DFT results

r2SCAN ΔSCF on r2SCAN+rVV10 geometries run on hydroxylated (0001) surface of wurtzite ZnO with 5.6 bridging OH groups per nm², surface O atom (bonded to H and 2 Zn; accepting an H bond from O; 0.1 Å above the adsorbate-free surface's top heavy atom) beside the adsorbed product of the step O-H* + Zr(NMe2)4 → O-Zr(NMe2)3* + HNMe2, coverage 0.92 per nm² (remark: its lab check passed, but had no case like this; the slab has an unscreened polarization field; the product may have lower forms) finished: final-state (screening) part of the O 1s shift (relative to the substrate's own line) = 0.97 eV